* PdSnSb (space group P21/c): r²SCAN density of states at the Fermi level with spin-orbit coupling 0.19 per eV per atom
* SnPd6Ba2Sb (space group C2/m): r²SCAN density of states at the Fermi level with spin-orbit coupling 0.42 per eV per atom
* PtTe2 (space group P63mc): r2SCAN+rVV10 density of states at the Fermi level with spin-orbit coupling 0.35 per eV per atom
* AuCu (space group Pmma): r²SCAN density of states at the Fermi level with spin-orbit coupling 0.29 per eV per atom